Calculated properties

KLiZnTe2 in P3m1 was studied in PBEsol (remark: doubtful), where its static k value equals 10.4.
Within PBEsol, MgCdSeTe in R3m (remark: doubtful) is found to have a static k value of 9.4.
Within PBEsol, Rb5AgO2Te in P4/mmm is found to have a static k value of 8.1.
magnesium cyanamide (MgCN2) in P63/mmc (under +4.5% shear between [1-100] and [0001]) was studied in PBEsol, where its static k value equals 8.5.
Within r2SCAN, zinc-blende AlP in F-43m (+3% biaxial strain in the (111) plane) is found to have a static k value of 9.8. In the lab, unstrained AlP (zincblende, F-43m) shows a static permittivity of 9.8.
Within PBEsol, K2BeGeTe4 in I-4 (+3% biaxial strain in the (001) plane) is found to have a static k value of 15.0.
Within r2SCAN, ordered In0.2Al0.8P in Imm2 (under +2.25% shear between [100] and [001]) is found to have a static k value of 10.1.
strontium peroxide (SrO2) in Cmcm ((001) plane strained biaxially by +2%, remaining dimensions unchanged) was studied in PBEsol, where its static k value equals 7.4.
Within r²SCAN+D4, RaCaBr4 in C2/m is found to have a static k value of 16.4.
Within PBEsol, TaGaBa2O6 in Fm-3m (constrained to the Ba2InTaO6 lattice) (remark: doubtful: two programs disagree under PBEsol) is found to have a static k value of 101.3.
Al4Sr2BaO9 in R-3m was studied in PBEsol, where its static k value equals 16.5.
ordered In0.2Ga0.2Al0.6P in Imm2 (+0.5% biaxial strain parallel to (001)) was studied in PBEsol, where its static k value equals 11.6.